First-principles data

r2SCAN meta-GGA run on LiFe3N in P4/mmm, No. 123 finished: crystallographic density Dx = 5.57 g/cm^3, E_coh = 4.09 eV atom⁻¹, D(EF) = 0.559 per eV per atom
DFT (PBE) run on Li15Mg2Ge2 in R-3m, No. 166 finished: crystallographic density Dx = 1.48 g/cm^3, formation energy ΔEcp relative to the most competing phases = 21 meV per atom, E_coh = 1.98 eV atom⁻¹, D(EF) = 0.39 per eV per atom